DFT results

[r2SCAN] InGaZnO4 (space group P2/m), Co on Ga's site, with its cations ordered, in its lowest form at each charge (remark: the spin is unsure; not checked against measurements): relaxation volume of the defect with charge +1, electron chemical potential at the VBM = -0.3 Å³, trace of the relaxation volume tensor for q = +1, EF at the CBM = 2.8 Å³